Calculated properties

V_O + F near the interface of m-HfO2(001) on amorphous SiO2, 0.5 Å from interface 2, on the monoclinic HfO2 side by HSE06 (remark: one site in one model; this method missed its lab check) -> one third of the trace of the 29Si hyperfine tensor A, atom with the most spin, charge state -2 -128.8 MHz
amorphous In-Ga mixed oxide with a molar In-to-Ga ratio of 1:5, In atom (bonded to 5 O at 2.10 to 2.20 Å), pristine, quenched model 4 by r2SCAN (remark: such values missed their lab check, which had only other elements; a learned potential made the glass; the sign means little, as η is near 1) -> indium-115 quadrupolar coupling C_Q 150 MHz, asymmetry η_Q of the quadrupole coupling tensor 0.92
single added Ir atom in borophosphosilicate glass of composition B:P:Si = 3:2:14, charge state +1, E_F at midgap, averaged over the lowest-energy site of each cell by HSE06 on r²SCAN geometries (remark: not checked against measurements; the glass is a bond-switching model) -> E_sol vs. isolated Ir atom -1.83 eV
amorphous In-Zn mixed oxide with a molar In-to-Zn ratio of 1:3, Zn atom (bonded to 3 O; to 4 O without the defect; 1.77 Å from the defect) at an O vacancy (charge 0; the missing O was bonded to 4 Zn; nearest metals Zn at 1.6 Å, Zn at 1.8 Å, Zn at 1.9 Å, Zn at 2.1 Å and Zn at 3.5 Å) by r2SCAN (remark: not checked against measurements; a learned potential made the glass; with the core hole its sign may differ) -> initial-state zinc 1s core-electron binding energy minus its mean value in the film without defects 0.77 eV, initial-state Zn 1s core-level shift (CLS) from the same atom's binding energy in the pristine structure 0.97 eV
InGaZnO4 (amorphous, 6.9 surface OH per nm²), adsorbed product of the step O-Ti(OiPr)3* + H2O → O-Ti(OH)(OiPr)2* + iPrOH (earlier: Ti(OiPr)4 binds at O-H and loses OiPr as iPrOH), areal coverage of 0.86 per square nanometer by r²SCAN on r²SCAN+rVV10 geometries (remark: one small patch, and a learned potential made the glass; the surface is metastable, as it has a lower form; the product may have lower forms) -> adsorption-induced vacuum level shift ΔE_vac (relative to the surface without adsorbate) -0.47 eV
4H-SiC [P6_3mc], Mg-vacancy pair (Mg_Si–V_C), charge-state-specific ground-state geometry by r2SCAN (remark: not checked against measurements) -> P_min (q = 0), lowest principal value of the elastic dipole tensor P_ij (P > 0 for expansion) 5.1 eV, intermediate eigenvalue of the elastic dipole tensor in charge state 0 (positive for lattice expansion) 5.9 eV, highest principal component of the elastic dipole tensor, P_max (charge state 0, positive for expansion of the host) 7.6 eV
free-standing Hf0.5Zr0.5O2 slab (parent phase: monoclinic P21/c, orientation: (100), cation layers: 6), Hf and Zr on alternate atomic planes, top and bottom surfaces each with 1 × (2 F in place of one O) per 27 Å² cell by one-shot HSE06 on r²SCAN+rVV10 orbitals and geometries (remark: not checked against measurements; the k-mesh can miss a band edge) -> EA (bulk band edge, mean of both faces) 4.32 eV
Sc-O bond breaking by OH⁻(aq) in Sc2O3 modeled as a ScCl2(H2O)-OSc(OH)2(H2O) cluster, microsolvated by 3 additional H2O, c(etchant) = 1 mol/L, bond hydrolysis by ωB97M-V/SMD//B3LYP-D4 (remark: this method missed its lab check; includes the metal's uptake of water; the metal may hold too few waters; forms with a further bridge, which can be much lower, were left out) -> ΔE_elec of the reactant complex vs. separated reactants -218.9 kJ mol⁻¹, electronic energy change from isolated reactants to the transition state for scandium–oxygen bond cleavage -168.1 kJ mol⁻¹, product complex (PC) electronic energy relative to infinitely separated reactants -182.7 kJ mol⁻¹
amorphous In-Ga-Zn-O (In:Ga:Zn = 3:1:1), O atom (bonded to 2 In and 1 Zn; to 3 In and 1 Zn without the defect; 2.18 Å from the defect) at an O vacancy holding one H (charge +1; as H on metal; the missing O was bonded to 2 In and 2 Zn; nearest metals Zn at 1.9 Å, Zn at 1.9 Å, In at 2.1 Å, In at 2.5 Å and Zn at 3.7 Å) by r2SCAN (remark: not checked against measurements; a learned potential made the glass; without the cell's charged background, about 0.2 eV higher per unit of positive charge; with the core hole its sign may differ) -> initial-state oxygen 1s core-electron binding energy minus its mean value in the film without defects -0.18 eV, initial-state O 1s core-level shift (CLS) from the same atom's binding energy in the pristine structure 0.03 eV
a-SiO2 terminated by OH at an areal density of 4.1 nm⁻², band of the O-H stretch of weakly hydrogen-bonded OH bonded to Si (one mode per cell) at the reacting site after the step O-H* + O-MoOCl3* → (O)2MoOCl2* + HCl (earlier: MoOCl4 binds at O-H and loses Cl as HCl), 1.5 nm² supercell by r²SCAN+rVV10 (remark: such values missed their lab check in r2SCAN+rVV10; one small patch, and a learned potential made the glass; the product may have lower forms; rough for a hydrogen-bonded group) -> anharmonic vibrational frequency in the Morse approximation 3407 cm-1
diffusion of the pair of substitutional Al and a vacancy on Si sites along the Σ3 (111)[1-10] symmetric tilt grain boundary in fluorite NiSi2 by PBEsol (remark: not checked against measurements) -> defect segregation energy with respect to bulk NiSi2 (negative = bound) 1.19 eV
monoclinic HfO2 [P21/c], S on O's site next to W on Hf's site, charge +1, spin 1/2, on the O site with 4 Hf at a mean 2.20 Å, about C1 symmetry, nucleus: O with 1 W at 1.95 Å and 2 Hf at 2.10 Å, 1.95 Å from the atom with the most spin by r²SCAN on HSE06 geometries -> ∫(ρ↑ − ρ↓) dV over the atom's Voronoi cell 0.035 electrons